At the LAK level, CaCd₃O₄ (Pm3̄m) (remark: doubtful: it includes the strain energy of another functional's geometry) shows an energy of mixing ΔE_mix (reference states: CdO and CaO, both in space group Fm3̄m) of -12.05 meV per atom.
According to DFT (PBE), CaCdO₂ (P4/mmm) has an energy of mixing ΔE_mix (reference states: CdO and CaO, both in space group Fm3̄m) of -18.13 meV per atom.